Calculated properties

We ran DD-PBE0 on HSE06 geometries on As_i in GaAs (charge 0, spin 1/2, about Cs symmetry, nucleus: As with 1 As at 2.38 Å and 3 Ga at 2.38 to 2.59 Å, part of the defect, 2.38 Å from the atom with the most spin) and found that its ⁷⁵As NQCC is -121 MHz and its ∫(ρ↑ − ρ↓) dV over the atom's Voronoi cell is 0.218 electrons.